Computed values

diamond cubic Si (space group Fd-3m), In_Si–V_Si complex, charge -1, spin 1, about D3d symmetry, nucleus: Si with 4 Si at 2.36 to 2.38 Å, 3.94 Å from the atom with the most spin, mean of 6 alike / r²SCAN on HSE06 geometries (remark: the isotropic part lacks core polarization) / isotropic hyperfine constant a(²⁹Si) -6.05 MHz / ²⁹Si anisotropic hyperfine parameter b (with A∥ = a + 2b) -0.92 MHz
H2/anatase-TiO2(101), clean surface, coverage 0.86 per nm², intact / HSE06-D3//r²SCAN+rVV10 / E_ad (negative values indicate attraction to the surface) -0.17 eV
amorphous InGaZnO4 of low density (5.24 g/cm³), In atom (bonded to 5 O at 2.11 to 2.22 Å), defect-free, quenched sample 1 / HSE06 on r²SCAN geometries (remark: such values missed their lab check, which had only other elements; a learned potential made the glass) / indium-115 quadrupolar coupling C_Q 220 MHz
CaTiO3 in the perovskite structure with 1 Y and 1 F substituting for Ti and O, respectively, per 8 f.u., lowest arrangement found, stress-free, space group P1, pseudocubic axes a ≤ b ≤ c, single domain at 0 K and fixed strain / DFT (PBEsol) (remark: the same calculation in r2SCAN+rVV10 missed its lab check; seems to include a switch that may be irreversible; the cell is polar, so this may be a frozen ferroelectric's response; r2SCAN+rVV10 overestimates undoped CaTiO3's permittivity) / effective k value along a over ±1 MV/cm 156 / electric-field-induced polarisation at 1 MV/cm along the stiffer of the ±a directions 5.48 μC cm⁻² / energy storage density at 1 MV/cm along the a axis, in the stiffer sense 2.50 J/cm³ / P_ind at 1 MV/cm along the more polarizable of +a and −a 21.98 μC cm⁻² / stored energy density at 1 MV/cm along a (softer field polarity) 9.43 J/cm³
gas-phase dissociative electron attachment e⁻ + MgCl(NHtBu) → Mg(NHtBu)⁻ + Cl / PBE0-D3(BJ)//ωB97X-D3(BJ) (remark: not checked against measurements) / thermochemical threshold E_th(0 K) 3.71 eV
amorphous SiO2 with 4.1 OH/nm², reaction [C2H3O2]* + MoOF4 → F* + [C2H3O2]MoOF3 at a full inhibitor layer of acetic acid (bound by AcOH + OH* → C2H3O2* + H2O; 3.4 per nm²), less one molecule per cell,, 1.45 nm² cell / ωB97M-V//r²SCAN+rVV10 (remark: not checked against measurements; from a constrained structure, not a true saddle; one patch of a glass that a learned potential made; the slab has a lower form) / TS energy relative to separated reactants -0.46 eV / activation barrier from the adsorbed state 0.61 eV
clean Ru(0001), reaction HfCp(NMe2)3 → C11H22HfN3* + H* (by C-H scission; HfCp(NMe2)3 = (cyclopentadienyl)tris(dimethylamido)hafnium) at a full inhibitor layer of thiophene (bound by thiophene → C4H4S*; 2.5 per nm²), 1.57 nm² cell, gas at 10 Pa / transition-state theory on optB88-vdW//r²SCAN+rVV10 (remark: not checked against measurements; assumes that the H is carried off; with estimated vibrations) / log10 of the net rate per site in s⁻¹ at 150 °C, for this reaction in the absence of competing ones -2.7 / log10 of the net rate per site in s⁻¹ at 250 °C, for this reaction in the absence of competing ones -3.6 / log10 of the net rate per site in s⁻¹ at 350 °C, for this reaction in the absence of competing ones -4.1
clean Ta(110), ordered monolayer of the phosphonic acid C10H6F17O3P (R-PO(OH)2 → RPO3H* + ½ H2, R = 1H,1H,2H,2H-perfluorodecyl), 2.61 molecules per nm², 1 per cell / optB88-vdW on rev-vdW-DF2 geometries (remark: not checked against measurements; noisy by about 0.05 eV) / work function of the unfunctionalized surface 4.99 eV
amorphous In-Ga-Zn oxide (In:Ga:Zn = 4:1:1), O atom (bonded to 2 In and 1 Ga at 1.85 to 2.12 Å), defect-free, quenched sample 1 / DFT (r2SCAN) (remark: such values missed their lab check; a learned potential made the glass) / ¹⁷O quadrupole coupling constant (C_Q) 3.84 MHz / quadrupole asymmetry parameter η 0.41
interstitial H in a Ti3AlC(001)/a-HfO2/Ti3AlC(001) stack, 9.2 Å from the electrode's outer plane at interface 1, in the amorphous HfO2, 7.2×10¹³ per cm² / hybrid DFT (HSE06) (remark: one site in one model; run without spin) / charge state at the electrode Fermi level -1 e / electrons donated by the defect to the electrode (Bader) -0.10 / H–Hf bond length, the shortest bond of the H atom 2.03 Å / charge state of the H atom by Bader charge partitioning -0.60 e
the gas-phase dissociative electron attachment e⁻ + Co(PF3)3 → Co(PF3)2⁻ + PF3 / PBE0-D3(BJ)//ωB97X-D3(BJ) (remark: not checked against measurements; the double hybrid and the other functionals disagree; a ground state's spin is unsure) / thermochemical threshold E_th(0 K) 0.42 eV
the aqueous oxidation of the Ga-N bond of GaCl2(H2O)-NH2 (a cluster model of GaN) by Br2, 3 further explicit waters, etchant at 1 mol/L / ωB97M-V/SMD//B3LYP-D4 (remark: this method missed its lab check; includes the metal's uptake of water; the metal may hold too few waters) / ΔG of the reactant complex vs. separated reactants (25 °C) 28.7 kJ/mol / G(product complex) − G(separated reactants) at 25 °C 22.7 kJ/mol
BrF → Br + F (gas phase) / PBE0-D3(BJ)//ωB97X-D3(BJ) (remark: not checked against measurements) / bond dissociation energy at 0 K 2.46 eV
Si2N2O (space group Cmc2_1), P_Si–H_i complex, charge 0, C1 symmetry, local vibrational mode: the 2nd highest of 4, a bend or wag of H across its bond to P / DFT (r2SCAN) / harmonic isotopic shift on replacing ¹⁶O with ¹⁸O at a site 1.61 Å from the defect's P -2.5 cm-1
clean Pd(111), reaction MoO2Cl2 → MoO2Cl* + Cl* (dissociative adsorption), 1.05 nm² cell / RPBE//r²SCAN+rVV10 (remark: r2SCAN+rVV10 missed its lab check on barriers; a barrierless path may exist; its electronic state is in doubt) / activation energy from the adsorbed state 0.01 eV / transition state energy with respect to the isolated reactants 0.32 eV / reverse activation energy 0.34 eV / ΔE‡_overall, largest rise from any state to a subsequent one 0.32 eV
Int2 (GeCl(OH)2-OGeH3 + HF, Ge–O cleavage, GeO2 cluster model, aq.), 3 further explicit waters, etchant at 1 mol/L, associative path; at this point: adduct / B3LYP-D4/C-PCM / germanium–oxygen separation along the bond to the leaving group 1.950 Å / d(Ge–F) of the new bond 1.846 Å / bond angle between the newly attached and departing groups 177 degrees
PtCl + O⁺ + 2e⁻ channel in the electron ionization of gas-phase PtOCl / B2GP-PLYP-D3(BJ)//ωB97X-D3(BJ) (remark: not checked against measurements; a ground state's spin is unsure) / thermochemical threshold E_th(0 K) 17.52 eV
antipolar orthorhombic Hf0.5Zr0.5O2 (space group Pbca) in which gadolinium substitutes for 3.12% of the cations and fluorine for 1.56% of the anions, stress-free, one quasi-random Zr16Hf15GdO63F cell / r²SCAN+rVV10 / cell volume divided by the number of cation sites 33.52 Å3
Cu (space group Fm-3m), (111) cleavage through a layer of substitutional As on Cu sites, 4.52 As per nm² or 1 per 4 primitive cells of the plane, neutral cell, cut between atomic planes 2.06 Å apart, with As on the relaxed surface after cleaving / DFT (r2SCAN) / work function φ (of the face with As) 4.64 eV
oxygen-deficient antipolar Pbca HfO2 with cation fractions of 12.5% Gd and 6.25% Ge compensated by vacancies at 3.12% of the oxygen positions, stress-free, one quasi-random Hf26Gd4Ge2O62 cell / r²SCAN+rVV10 (remark: a more distorted form of the stress-free antipolar phase is lower) / mean Bader charge on Gd atoms 2.21 e / mean Bader charge on Hf atoms 2.72 e / mean Bader charge on Ge atoms 2.48 e / mean Bader charge on O atoms -1.36 e
electron-induced heterolytic cleavage PtCl2 → PtCl⁺ + Cl⁻ in the gas phase / PBE0-D3(BJ)//ωB97X-D3(BJ) (remark: not checked against measurements) / thermochemical threshold E_th(0 K) 9.60 eV
gaseous RhF2, name: rhodium difluoride / r²SCAN-D4//ωB97X-D3(BJ) (remark: not checked against measurements) / vertical ionization potential 10.67 eV / adiabatic ionization potential 10.50 eV / vertical EA 2.44 eV / EA (adiabatic) 2.56 eV / vertical detachment energy of the anion 2.74 eV
the aqueous cleavage of the Si-O bond of Si(CH3)2(OH)-OH (a cluster model of a low-k organosilicate) by HF2⁻, 3 further explicit waters, etchant at 1 mol/L, associative path / LC-ωPBE-D3(BJ)/SMD//B3LYP-D4 (remark: this method missed its lab check) / ΔG of the reactant complex vs. separated reactants (25 °C) 21.1 kJ/mol / activation free energy ΔG‡ from the isolated reactants to TS1 at 25 °C (H transfer with formation of the Si-F bond) 69.1 kJ/mol / ΔG of the adduct intermediate with respect to the separate reactants at 25 °C 55.1 kJ/mol / ΔG_TS2 relative to the free reactants (Si-O breaking, T = 25 °C) 57.6 kJ/mol / G(product complex) − G(separated reactants) at 25 °C 15.4 kJ/mol
4H-SiC (space group P6_3mc), H_i–N_i complex, 4H polytype, charge 0, Cs symmetry, local vibrational mode: the 7th highest of 8, in a phonon gap / DFT (r2SCAN) / fraction of the mode's kinetic energy on a nearby C atom 0.24 / fractional contribution to the mode kinetic energy from a C neighbour 1.09 Å away from the H of the defect 0.21 / fraction of the mode's kinetic energy localized on the defect's N atom 0.09 / fractional contribution to the mode kinetic energy from a Si neighbour 1.69 Å away from the N of the defect 0.08 / mode kinetic energy fraction on the larger contributor of 2 nearby Si atoms 0.05 / fraction of the mode's kinetic energy on a nearby Si atom (smaller contribution of 2 such atoms) 0.05
amorphous Ta2O5 with 4.7 OH/nm², reaction C5H13O3Si* + H2 → C5H14O3Si + H* at a full inhibitor layer of trimethoxy(propyl)silane (bound by Si(nPr)(OMe)3 + H* → SiC5H13O2* + CH4O; 1.6 per nm²), 1.27 nm² cell / optB88-vdW//r²SCAN+rVV10 (remark: r2SCAN+rVV10 missed its lab check on layers' densities and losses; one patch of a glass that a learned potential made; the slab has a lower form) / activation barrier from the adsorbed state 1.96 eV / TS energy relative to separated reactants 1.86 eV / reaction energy before product desorption, relative to the separated reactants 1.76 eV / energy of the separated products relative to the separated reactants 3.28 eV / energy required to desorb the gaseous product 1.52 eV
H12Si108 model of a-Si:H with 10% H, reaction Si-H + H2O → Si-OH + H2 of one molecule with one Si-H bond, at one 1.5 Å bond picked for a low transition state, with the attacked Si bonded to H at 1.50, Si at 2.32, Si at 2.37 and Si at 2.38 Å, and the leaving H to 1 Si / PBE0-D3(BJ) on r²SCAN+rVV10 geometries (remark: not checked against measurements; a learned potential made the glass; other bonds change too; some cells of the glass have a lower form) / pre-reactive complex energy relative to the separated reactants (free molecule and empty glass) -0.62 eV
clean Rh(111), C atom (bonded to 2 F and C, and to Rh of the surface; one of 2 alike) of intact adsorbed hexafluorobutadiene, coverage 1.01 per nm² / r²SCAN+rVV10 / shortest C–F bond length 1.35 Å / longest C-F bond distance 1.41 Å / bonded C–C distance 1.51 Å / C–Rh bond length to the surface 2.02 Å / vertical offset Δz from the highest non-H atom of the pre-adsorption surface 2.0 Å
gas-phase protolysis WH2Cp2 + N2H4 → WH(NH2NH)Cp2 + H2 / ωB97M-V//ωB97X-D3(BJ) / Eckart tunneling correction factor for the highest transition state at 100 °C 1.3 / Eckart tunneling correction factor for the highest transition state at 200 °C 1.2 / Eckart tunneling correction factor for the highest transition state at 300 °C 1.1 / Eckart tunneling correction factor for the highest transition state at 400 °C 1.1
polar Pca2₁ HfO2 containing Ca on 6.25% of cation sites together with compensating O-site vacancies on 3.12% of O sites, (111) film at +2% biaxial strain, one quasi-random Hf30Ca2O62 cell / HSE06 on r²SCAN+rVV10 geometries (remark: not checked against measurements) / calculated bandgap energy (counting any defect levels) 5.21 eV
amorphous In-Ga-O with In:Ga = 2:1, O atom (bonded to 3 Ga at 1.90 to 1.97 Å), defect-free, quenched sample 2 / HSE06 on r²SCAN geometries (remark: such values missed their lab check; a learned potential made the glass) / ¹⁷O quadrupole coupling constant (C_Q) 5.20 MHz
regular indium-oxygen bond near the interface of amorphous Al2O3 on amorphous In3GaZn2O8, 1.7 Å into the amorphous In3GaZn2O8 from interface 1, total charge 0, reaction: In-O + H2 → In-H + H-O / DFT (r2SCAN) (remark: one path at one site in one model; may include a change elsewhere in the stack; the end is hardly a minimum; not checked against measurements) / reverse activation energy 0.01 eV / ΔE = E_final − E_initial 0.50 eV
gaseous CoF(CO), name: carbonylfluorocobalt / ωB97X-D3(BJ) / zero point energy (ZPE) 0.268 eV / lowest harmonic vibrational frequency 91 cm-1 / highest harmonic frequency ω_max 2185 cm-1